DFT results

Al2 Si1 Zr1 (I4/mmm); r2SCAN meta-GGA; electronic density of states at the Fermi level N(E_F) 0.41 per eV per atom
Mn3PdN antiperovskite; r2SCAN meta-GGA; electronic density of states at the Fermi level N(E_F) 0.39 per eV per atom
B1 La1 Rh2 Ru1 (P4/mmm); r2SCAN meta-GGA; electronic density of states at the Fermi level N(E_F) 0.68 per eV per atom
Cu1 In4 Mg5 (P4/mmm); r2SCAN meta-GGA; electronic density of states at the Fermi level N(E_F) 0.37 per eV per atom
tulameenite (FePt2Cu); r2SCAN meta-GGA; electronic density of states at the Fermi level N(E_F) 0.29 per eV per atom
B4 Ca1 Ru1 (Pbam); r2SCAN meta-GGA; electronic density of states at the Fermi level N(E_F) 0.32 per eV per atom
Ag1 Au1 Ca1 Sr1 (Amm2); r2SCAN meta-GGA; electronic density of states at the Fermi level N(E_F) 0.61 per eV per atom
Co1 Fe1 (Amm2); r2SCAN meta-GGA; electronic density of states at the Fermi level N(E_F) 0.55 per eV per atom
In3 Rh1 Sn2 Y3 (P-62m); r2SCAN meta-GGA; electronic density of states at the Fermi level N(E_F) 0.27 per eV per atom
Ca1 Sb1 Sn1 (Cmcm); r2SCAN+rVV10; electronic density of states at the Fermi level N(E_F) 0.43 per eV per atom
Mg3Pd2Ga (Fd-3m); r2SCAN meta-GGA; electronic density of states at the Fermi level N(E_F) 0.40 per eV per atom
CaZn2Ga3 (P6/mmm); r2SCAN meta-GGA; electronic density of states at the Fermi level N(E_F) 0.32 per eV per atom
Rb2 Se6 U2 V1 (C2/m); r2SCAN+rVV10; electronic density of states at the Fermi level N(E_F) 0.19 per eV per atom
Al5 Mn2 Ti1 (I4/mmm); r2SCAN meta-GGA; electronic density of states at the Fermi level N(E_F) 0.28 per eV per atom
Pd2 Si2 Tb1 (I4/mmm); r2SCAN meta-GGA; electronic density of states at the Fermi level N(E_F) 0.42 per eV per atom
Ga1 Hf3 Ru4 (R-3m); r2SCAN meta-GGA; electronic density of states at the Fermi level N(E_F) 0.43 per eV per atom